crystal & system & theory & remark & result \\
\hline
InGaZnO4 in the amorphous state & O atom (bonded to 1 Ga and 3 Zn; 3.22 Å from the defect) at interstitial H (charge +1; as a hydroxyl; nearest metals Ga at 2.3 Å, Zn at 2.4 Å, Zn at 2.6 Å, In at 2.8 Å and In at 2.8 Å) & DFT-r2SCAN & such values missed their lab check; a learned potential made the glass; includes a lasting rearrangement of the glass & quadrupole coupling C_Q of ¹⁷O -3.85 MHz; field-gradient asymmetry η 0.53 \\
OH-terminated amorphous SiO2 (4.1 OH nm⁻²) & reaction O-H* + Ru(cymene)(chd) → O-Ru(chd)(cymene·H)* (Ru(cymene)(chd) = (1,3-cyclohexadiene)(p-cymene)ruthenium) at a full inhibitor layer of (dimethylamino)trimethylsilane (bound by SiMe3(NMe2) + H* → SiC3H9* + C2H7N; 2.8 per nm²), 1.45 nm² surface unit cell, gas-phase pressure of 10 Pa & transition-state theory on rev-vdW-DF2//r2SCAN+rVV10 & not checked against measurements; from a constrained structure, not a true saddle; includes a rearrangement of the surface; one patch of a glass that a learned potential made; the slab has a lower form; with estimated vibrations & log10 of the rate constant of the reaction from the adsorbed state in s⁻¹ (250 °C) -32.0 \\